Al₄ZnCu (I4₁/amd, No. 141)
functional: HISS
density of states N(E) averaged over approximately EF ± 0.4 eV: 0.210 states/eV per atom

NiO (P4₂/mmc, No. 131)
functional: PBEsol
density of states N(E) averaged over approximately EF ± 0.4 eV: 0.481 states/eV per atom
modulus of rigidity (Hill average): 56.16 GPa
VRH Young's modulus: 154.7 GPa
single-crystal elastic constant C11: 301.8 GPa
single-crystal elastic constant C12: 104.3 GPa
single-crystal elastic constant C13: 178.2 GPa
observed: NiO (Fm-3m): shear modulus 84 GPa (298 K, fully dense), Young's modulus 220 GPa (298 K, fully dense)

NbTaPdS₄Se₂ (Cm, No. 8)
functional: SCAN+rVV10
density of states N(E) averaged over approximately EF ± 0.4 eV: 0.147 states/eV per atom
formation energy referenced to the C2/m phases of PdTa₂S₄Se₂ and PdNb₂S₄Se₂: -0.096 meV/atom

Al₂TaTi₅C₄ (P3̄m1, No. 164)
functional: HISS
density of states N(E) averaged over approximately EF ± 0.4 eV: 0.252 states/eV per atom

MgSr₄Ba (P4/mmm, No. 123)
functional: HSE03
density of states N(E) averaged over approximately EF ± 0.4 eV: 1.142 states/eV per atom

Ni₆Ru₃WMo₂ (C2/m, No. 12)
functional: r2SCAN+SOC
density of states N(E) averaged over approximately EF ± 0.4 eV: 0.840 states/eV per atom

WInO4 (P21/c), -1.2% uniaxial strain along [100]
functional: r2SCAN-L
density of states N(E) averaged over approximately EF ± 0.4 eV: 0.412 states/eV per atom

FeC2 (Immm)
functional: v2-sregTM
density of states N(E) averaged over approximately EF ± 0.4 eV: 0.158 states/eV per atom

Sn₂Fe (P4/mmm, No. 123)
functional: HSE06
density of states N(E) averaged over approximately EF ± 0.4 eV: 0.254 states/eV per atom
DOS spin polarization near EF: 28.97 %
maximum zone-centre phonon frequency ω_max of the modelled cell: 195.9 cm-1
largest on-site spin moment: 2.705 Bohr magnetons
observed: Sn2Fe (tetragonal, I4/mcm): ordered moment 1.6 μB (for Fe, neutron diffraction)

PdFrH₂ (Cmcm, No. 63)
functional: r2SCAN-L
density of states N(E) averaged over approximately EF ± 0.4 eV: 0.122 states/eV per atom

Sc₆N₃SO₂ (C2/m, No. 12)
functional: r2SCAN
density of states N(E) averaged over approximately EF ± 0.4 eV: 0.284 states/eV per atom
maximum zone-centre phonon frequency ω_max of the modelled cell: 574.1 cm-1
formation energy referenced to the R3̄m phases of Sc₂NO and Sc₂NS: 80.02 meV/atom

AgAu₃ (Fmmm, No. 69)
functional: PBEsol
remark: doubtful: it relaxed to a cell whose proportions differ from the given one's by over 8%
density of states N(E) averaged over approximately EF ± 0.4 eV: 0.283 states/eV per atom

MoCrV₃ (Cmcm, No. 63)
functional: PBEsol
density of states N(E) averaged over approximately EF ± 0.4 eV: 1.120 states/eV per atom
modulus of rigidity (Hill average): 48.34 GPa
VRH Young's modulus: 135.4 GPa
maximum zone-centre phonon frequency ω_max of the modelled cell: 302.4 cm-1
formation energy referenced to the I4/mmm phases of V₃Cr₂ and V₃Mo₂: 19.28 meV/atom
Hill-averaged Poisson ratio: 0.401

SnAlMo₆ (Pm3̄, No. 200)
functional: HSE06
density of states N(E) averaged over approximately EF ± 0.4 eV: 0.392 states/eV per atom

RuNi₂Nb₂Ti (I4/mmm, No. 139)
functional: PBEsol
density of states N(E) averaged over approximately EF ± 0.4 eV: 0.832 states/eV per atom
modulus of rigidity (Hill average): 67.26 GPa
VRH Young's modulus: 182.6 GPa
maximum zone-centre phonon frequency ω_max of the modelled cell: 340.2 cm-1
Hill-averaged Poisson ratio: 0.358
polycrystalline longitudinal elastic wave velocity vl: 5.833 km s⁻¹

PtZrSe₂Te₂ (C2/m, No. 12)
functional: r2SCAN+rVV10
density of states N(E) averaged over approximately EF ± 0.4 eV: 0.212 states/eV per atom
maximum zone-centre phonon frequency ω_max of the modelled cell: 235.7 cm-1

SnLi (P2/m, No. 10)
functional: rev-vdW-DF2
density of states N(E) averaged over approximately EF ± 0.4 eV: 0.288 states/eV per atom

Y3Sc5O4 (C2)
functional: HSE06
density of states N(E) averaged over approximately EF ± 0.4 eV: 0.404 states/eV per atom

ordered Mg₀.₅Cd₀.₅B₂ (Pmmm, No. 47)
functional: LDA
density of states N(E) averaged over approximately EF ± 0.4 eV: 0.216 states/eV per atom

Mo₉V₂Ti (Immm, No. 71)
functional: PBEsol
density of states N(E) averaged over approximately EF ± 0.4 eV: 0.599 states/eV per atom
modulus of rigidity (Hill average): 99.91 GPa
VRH Young's modulus: 265.0 GPa
maximum zone-centre phonon frequency ω_max of the modelled cell: 305.0 cm-1
formation energy referenced to the Fm3̄m phases of VMo₃ and TiMo₃: -3.513 meV/atom
Hill-averaged Poisson ratio: 0.326

In (R3̄m, No. 166)
functional: PBEsol
density of states N(E) averaged over approximately EF ± 0.4 eV: 0.428 states/eV per atom

Sn₇Ge₃PbSi (P3m1, No. 156), at a pressure of 1.5 GPa
functional: r2SCAN
density of states N(E) averaged over approximately EF ± 0.4 eV: 0.066 states/eV per atom

RuMnNbTi (Cmm2, No. 35)
functional: r2SCAN
density of states N(E) averaged over approximately EF ± 0.4 eV: 0.311 states/eV per atom

BaSrInGaAl2 (Imm2)
functional: rMS-RPBEl
density of states N(E) averaged over approximately EF ± 0.4 eV: 0.331 states/eV per atom

Y6C3Se2S (C2/m)
functional: rev-vdW-DF2
density of states N(E) averaged over approximately EF ± 0.4 eV: 0.137 states/eV per atom

ordered Zr₀.₅Ti₀.₅Cl₃ (Fm3̄m, No. 225)
functional: vdW-DF-C09
remark: not the ground state
density of states N(E) averaged over approximately EF ± 0.4 eV: 0.483 states/eV per atom
DOS spin polarization near EF: 59.10 %
largest on-site spin moment: 1.417 Bohr magnetons

Mo₆W₄TiZr (C2/m, No. 12), at the lattice parameters of ZrTiV₄Mo₆
functional: optB88-vdW
density of states N(E) averaged over approximately EF ± 0.4 eV: 0.601 states/eV per atom

CrVZr₂Ge₂ (Immm, No. 71)
functional: r2SCAN+rVV10
remark: doubtful: the cells may be in different spin or electronic states, so their differences needn't come from the stated change
density of states N(E) averaged over approximately EF ± 0.4 eV: 0.435 states/eV per atom

Pd₄NbTi (Cmmm, No. 65)
functional: LDA
density of states N(E) averaged over approximately EF ± 0.4 eV: 0.576 states/eV per atom

AgNi₄ (Immm, No. 71)
functional: PBEsol
remark: doubtful: it relaxed to a cell whose proportions differ from the given one's by over 8%
density of states N(E) averaged over approximately EF ± 0.4 eV: 1.447 states/eV per atom
DOS spin polarization near EF: -60.59 %
maximum zone-centre phonon frequency ω_max of the modelled cell: 292.6 cm-1
largest on-site spin moment: 0.643 Bohr magnetons

InAgSc (Amm2, No. 38)
functional: PBEsol
density of states N(E) averaged over approximately EF ± 0.4 eV: 0.705 states/eV per atom
modulus of rigidity (Hill average): 41.05 GPa
VRH Young's modulus: 106.1 GPa
maximum zone-centre phonon frequency ω_max of the modelled cell: 226.9 cm-1
Hill-averaged Poisson ratio: 0.292
polycrystalline longitudinal elastic wave velocity vl: 4.364 km s⁻¹

α-MoB2 (P6/mmm)
functional: r2SCAN
density of states N(E) averaged over approximately EF ± 0.4 eV: 0.470 states/eV per atom